clean Mo(110), reaction Si(OH)(OtBu)3 → C12H27O4Si* + H* (by O-H scission; Si(OH)(OtBu)3 = tris(tert-butoxy)(hydroxy)silane), supercell area 1.12 nm², p_gas = 10 Pa / transition-state theory on optB88-vdW//r2SCAN+rVV10 (remark: r2SCAN+rVV10 missed its lab check on sticking probabilities; crowded by its periodic images; the adsorbed molecule has a nearly broken bond; with estimated vibrations) / Arrhenius activation energy of the reaction from the adsorbed state at 250 °C 0.13 eV / common logarithm of the forward reaction rate coefficient (per second, from the adsorbed state) at 250 °C 11.7
reaction H2* → 2 H* on Ru(0001) precovered with 1.9 dmpd per nm², 1.59 nm² cell, dmpd: 2,4-dimethylpentadienyl / optB88-vdW//rev-vdW-DF2 (remark: the same calculation in rev-vdW-DF2 missed its lab check on clean surfaces' barriers) / reverse reaction barrier with respect to separately adsorbed products 0.67 eV / transition-state level on the energy profile, with the gas-phase reactant as zero -0.17 eV